otherwise H-covered Si(001)-2×1, band of the scissor of BH2 bonded to Ge and Si (one mode per cell) at the reacting site after the step BH3(g) → BH2* + H* (at the two atoms of one dimer (bare Si and bare Ge)), 2.4 nm² cell | rev-vdW-DF2 (remark: not checked against measurements; the product may have lower forms) | IR intensity per cell with the field normal to the surface 8.5 km/mol
α-cristobalite SiO2(101) surface with 4.9 single silanol groups per nm², band of the O-H stretch of OH bonded to Hf (one mode per cell) at the reacting site after the step Hf-O-H* + ZrCl4 → Hf-O-ZrCl3* + HCl (earlier: HfCl4 binds at O-H and loses Cl as HCl, then H2O replaces the grafted group's Cl with OH, releasing HCl (three times)), lateral cell size 1.6 nm² | rev-vdW-DF2 (remark: not checked against measurements; the product may have lower forms) | IR intensity per cell with the field normal to the surface 31 km/mol
hydroxylated α-Al2O3(0001), with 15.3 bridging OH per nm², band of the symmetric C-H stretch of CH3 bonded to N (2 modes per cell) at the reacting site after the step O-H* + SiMe2(NMe2)2 → O-SiMe2(NMe2)* + HNMe2, 1.4 nm² cell | DFT (PBEsol) (remark: not checked against measurements; the product may have lower forms; rough, from few k-points) | per-cell infrared absorption intensity summed over x and y in the surface plane 87 km/mol
β-Si3N4(0001) with 6.0 NH2 and 6.0 NH per nm², band of the scissor of NH2 bonded to Si (6 modes per cell) at the reacting site after the step N-MoF5* + N2H4 → N-MoF4(NHNH2)* + HF (earlier: MoF6 binds at N-H and loses F as HF; one surface proton had also moved), 1.5 nm² cell | DFT (PBEsol) (remark: not checked against measurements; the product may have lower forms; rough, from few k-points) | per-cell infrared absorption intensity summed over x and y in the surface plane 240 km/mol
Ge(100)-(2×1)-H phase with all dimers doubly occupied as H–Ge–Ge–H, band of the bend of GeH bonded to three Ge (8 modes per cell) at the reacting site before the step Ge-H* + Hf(NMe2)4 → Ge-Hf(NMe2)3* + HNMe2, lateral cell size 1.3 nm² | DFT (PBEsol) (remark: not checked against measurements) | IR intensity per cell with the field normal to the surface 1.0 km/mol
bare AlN(10-10), band of the Al-N stretch of N bonded to Al and two C (mixed with the motion of the slab's own bonds; one mode per cell) at the reacting site after the step SiMe3(NMe2) → SiMe3* + NMe2*, lateral cell size 0.9 nm² | r²SCAN+rVV10 (remark: not checked against measurements; the product may have lower forms) | IR intensity per cell with the field normal to the surface 3.1 km/mol
hydroxylated (-111) surface of monoclinic HfO2 with 2.3 terminal OH/nm² and 2.3 bridging OH/nm², band of the Hf-O stretch of O bonded to two Hf (mixed with the skeletal bend at Hf bonded to two Cl and two O; one mode per cell) at the reacting site after the step O-H* + O-HfCl3* → (O)2HfCl2* + HCl (earlier: HfCl4 binds at O-H and loses Cl as HCl), lateral cell size 1.3 nm² | rev-vdW-DF2 (remark: not checked against measurements; the product may have lower forms; less sure, as it couples to atoms that were held) | IR intensity per cell with the field normal to the surface 19 km/mol